Computed values

* CdSnO3 (cadmium metastannate) [C2/m], uniaxial strain ∥ [010]: +1.2%: DFT (r2SCAN) electron effective mass 0.21 mₑ